First-principles data

initial complex of RhHCl$_2$ with AlH$_3$ on the gas-phase ligand-exchange pathway to RhH$_2$Cl + AlH$_2$Cl, triplet; ωB97X-D3(BJ); Rh-Cl distance (bond that the reaction breaks) 2.22 Å; Rh-Cl Mayer bond order (bond that the reaction breaks) 1.06; Al-H distance (bond that the reaction breaks) 1.74 Å; Al-H Mayer bond order (bond that the reaction breaks) 0.50; Rh-H distance (bond that the reaction forms) 1.81 Å; Rh-H Mayer bond order (bond that the reaction forms) 0.46